Calculated properties

optPBE-vdW predicts that a Sb-for-Si substitution (Sb(Si)) (next to 8 Mo and 2 P) in Mo10Si5P (I422) (site fraction 1/15) has a density of states within about 0.4 eV of the Fermi level of 0.731 states/eV per atom.
r2SCAN+rVV10 gives a Cr substitutional (Cr(Ti)) (11-fold site) in ω-Ti (site fraction 1/36) a density of states within about 0.4 eV of the Fermi level of 1.082 states/eV per atom.
DFT-r2SCAN gives Co substituting for Si in MnFe2Si (Fm-3m) (1 in 8) a density of states within about 0.4 eV of the Fermi level of 0.970 states/eV per atom, a spin polarisation near the Fermi level of 3.23 %, a net spin moment of the cell of 43.45 μB and a largest spin moment on one atom of 2.113 μB.
r2SCAN+D3(BJ)-ATM gives a neutral Cu vacancy defect (Vac(Cu)) (site 2 of 3) in CaCu12 (C2/m) (supercell size: 26 atoms) a density of states within about 0.4 eV of the Fermi level of 0.294 states/eV per atom.
WC gives Cu substituting for Si in Ta2Si (I4/mcm) (1 in 8) a density of states within about 0.4 eV of the Fermi level of 0.586 states/eV per atom.
HSE03 predicts that a neutral Al vacancy defect (Vac(Al)) (next to 8 Al and 4 Ta) in Ta2CuAl5 (P4/mmm) (supercell size: 32 atoms) has a density of states within about 0.4 eV of the Fermi level of 0.553 states/eV per atom.
DFT-HSE06 predicts that a neutral O interstitial defect (O(i)) in ZnAl (P4/nmm) (supercell size: 32 atoms) (remark: doubtful) has a density of states within about 0.4 eV of the Fermi level of 0.284 states/eV per atom.
vdW-DF2 predicts that a neutral Ge vacancy defect (Vac(Ge)) (site 4 of 12) in SnGe6Si (Cm) (supercell size: 32 atoms) has a density of states within about 0.4 eV of the Fermi level of 0.170 states/eV per atom.
DFT-r2SCAN gives a Mo-for-Ti substitution (Mo(Ti)) (16-fold site) in eta-Ti4Cu2O (site fraction 1/16) a density of states within about 0.4 eV of the Fermi level of 0.633 states/eV per atom, a spin polarisation near the Fermi level of -16.46 %, a net spin moment of the cell of 6.09 μB and a largest spin moment on one atom of 0.458 μB.
DFT-r2SCAN gives a neutral Ni vacancy defect (Vac(Ni)) (site 1 of 3) in FeNi7 (P4/mmm) (supercell size: 32 atoms) a density of states within about 0.4 eV of the Fermi level of 0.933 states/eV per atom, a spin polarisation near the Fermi level of -69.23 %, a net spin moment of the cell of 31.3 μB and a largest spin moment on one atom of 3.200 μB.
HISS predicts that W substituting for Ta in K3ScTa2O9 (P-3m1) (1 in 6) has a density of states within about 0.4 eV of the Fermi level of 0.411 states/eV per atom.
HISS gives a neutral B interstitial defect (B(i)) in Zr3Pt2PdZn3 (P31m) (supercell size: 27 atoms) a density of states within about 0.4 eV of the Fermi level of 0.420 states/eV per atom.
DFT-PBEsol predicts that WInO4 (P21/c) has a density of states within about 0.4 eV of the Fermi level of 0.401 states/eV per atom.
r2SCAN+rVV10 gives a N-for-C substitution (N(C)) in Ta4NbC4 (I4/m) (site fraction 1/16) a density of states within about 0.4 eV of the Fermi level of 0.319 states/eV per atom.
DFT-HSE06 gives Fe substituting for Cu in Ba3Au4Cu2 (C2/m) (1 in 6) a density of states within about 0.4 eV of the Fermi level of 0.341 states/eV per atom, a spin polarisation near the Fermi level of -2.54 %, a net spin moment of the cell of 3.028 μB and a largest spin moment on one atom of 3.063 μB.
GAM predicts that a neutral V-on-Ir antisite in V7Ir (I4/mmm) (32-atom cell) has a density of states within about 0.4 eV of the Fermi level of 1.224 states/eV per atom.
rVV10 predicts that TaNbCSe2 (Cm) has a density of states within about 0.4 eV of the Fermi level of 0.256 states/eV per atom and an energy of mixing from Nb2CSe2 and Ta2CSe2 in the R-3m structure of -3.245 meV/atom.
DFT-PBEsol gives a Co-for-Ru substitution (Co(Ru)) in CaRu2Ga3 (Cmcm) (site fraction 1/8) a density of states within about 0.4 eV of the Fermi level of 0.593 states/eV per atom.
rMS-RPBEl predicts that a Bi-for-Te substitution (Bi(Te)) (4-fold site) in MoSn3S4Te4 (Cm) (site fraction 1/8) (remark: doubtful: the cells may differ in a second way, such as a distortion that only some of them made, so their differences needn't come from the stated change) has a density of states within about 0.4 eV of the Fermi level of 0.435 states/eV per atom.
DFT-PBEsol predicts that a neutral B interstitial defect (B(i)) in ScZrCu10 (Pmmm) (supercell size: 24 atoms) has a density of states within about 0.4 eV of the Fermi level of 0.550 states/eV per atom.
r2SCAN+SOC predicts that La3Pt3InGa2 (Amm2) has a density of states within about 0.4 eV of the Fermi level of 0.610 states/eV per atom.
DFT-PBEsol predicts that MgCo2V2O8 (C2/m) has a density of states within about 0.4 eV of the Fermi level of 0.490 states/eV per atom, a spin polarisation near the Fermi level of -81.67 % and a largest spin moment on one atom of 2.467 μB.
DFT-HSE06 gives a neutral Pt vacancy defect (Vac(Pt)) in TaRu2Pt (P4/mmm) (supercell size: 32 atoms) a density of states within about 0.4 eV of the Fermi level of 0.548 states/eV per atom.
HSE03 gives MoN (P3m1) a density of states within about 0.4 eV of the Fermi level of 0.477 states/eV per atom.
DFT (LDA) gives a neutral Co-on-Rh antisite (site 2 of 2) in Rh2CoAl4 (P4/mmm) (28-atom cell) a density of states within about 0.4 eV of the Fermi level of 0.487 states/eV per atom.
HSE12 gives an Ag-for-Zn substitution (Ag(Zn)) in Sc4Ru2ZnGa (R-3m) (site fraction 1/4) a density of states within about 0.4 eV of the Fermi level of 0.381 states/eV per atom.
r2SCAN+D3(BJ) gives an Au-for-Ag substitution (Au(Ag)) (site 1 of 3) in Pt3Ag5 (R-3m) (site fraction 1/20) a density of states within about 0.4 eV of the Fermi level of 0.380 states/eV per atom.
r2SCAN+rVV10 predicts that Ni substituting for Pd in Ca3Pd4Al4 (I-42m) (1 in 12) has a density of states within about 0.4 eV of the Fermi level of 0.460 states/eV per atom.
DFT-HSE06 predicts that neutral Co on the Pt site (Co(Pt)) in Fe2Co2PtNi (P3m1) (supercell size: 36 atoms) has a density of states within about 0.4 eV of the Fermi level of 0.347 states/eV per atom, a spin polarisation near the Fermi level of -31.89 %, a net spin moment of the cell of 70.47 μB and a largest spin moment on one atom of 3.411 μB.
DFT-PBEsol predicts that a neutral Ba self-interstitial (Ba(i)) in BaRhPd2Ga4 (R-3m) (supercell size: 32 atoms) has a density of states within about 0.4 eV of the Fermi level of 0.416 states/eV per atom.
DFT-r2SCAN predicts that a neutral Ti-on-Te antisite (next to 2 Ni and 2 Ti) in TiNi2Te3 (P21/m) (24-atom cell) has a density of states within about 0.4 eV of the Fermi level of 0.765 states/eV per atom.
DFT-HSE06 predicts that a neutral S self-interstitial (S(i)) in CaLa5S8 (I-4) (supercell size: 28 atoms) has a density of states within about 0.4 eV of the Fermi level of 0.007 states/eV per atom.